DFT results

Cu2Ni2Co [Imm2, #44] was studied in MACE-MPA-0 (machine-learned potential), where its lowest optical-branch frequency at the BZ center (negative for an imaginary mode) equals 105.9 1/cm.
Zr4GeC2Se [P-6m2] was studied in PBEsol, where its lowest optical-branch frequency at the BZ center (negative for an imaginary mode) equals 90.35 1/cm.
Within MACE-MPA-0 (machine-learned potential), ScNaTe2 [R-3m, #166] is found to have a lowest optical-branch frequency at the BZ center (negative for an imaginary mode) of 83.77 1/cm.
Within rVV10, Ru3Ge [Pm-3m] (remark: doubtful) is found to have a lowest optical-branch frequency at the BZ center (negative for an imaginary mode) of 46.67 1/cm.
AlIn2Sc2N5 [R3m, #160] was studied in PET-OMAD-S (machine-learned potential), where its lowest optical-branch frequency at the BZ center (negative for an imaginary mode) equals 91.44 1/cm.
Within PET-OMat-S (machine-learned potential), KCsGe2H6 [Pm, #6] is found to have a lowest optical-branch frequency at the BZ center (negative for an imaginary mode) of 48.98 1/cm.
LaAuO3 [Pm-3m] was studied in vdW-DF-cx, where its lowest optical-branch frequency at the BZ center (negative for an imaginary mode) equals -135.8 1/cm.
Within PBEsol, Ta2Ba4O9 [P63/m, #176] (uniaxial strain ∥ [1-100]: +2.4%, transverse dimensions constant) is found to have a lowest optical-branch frequency at the BZ center (negative for an imaginary mode) of 36.45 1/cm, a mean electronic dielectric constant ε∞ of 3.908 and a zero-frequency electronic refractive index (directional average) of 1.977.
InGaAlAs3 [P3m1] was studied in r2SCAN, where its lowest optical-branch frequency at the BZ center (negative for an imaginary mode) equals 50.31 1/cm.
Within PET-MAD-S 1.6 (machine-learned potential), As3Te2S2 [C2/m, #12] is found to have a lowest optical-branch frequency at the BZ center (negative for an imaginary mode) of -94.09 1/cm.
Within PET-OMat-S (machine-learned potential), IrLaSiP [P4/nmm, #129] is found to have a lowest optical-branch frequency at the BZ center (negative for an imaginary mode) of 70.04 1/cm.
Within EAM (force field), Cu3PdAg4 [C2/m, #12] is found to have a lowest optical-branch frequency at the BZ center (negative for an imaginary mode) of 59.18 1/cm.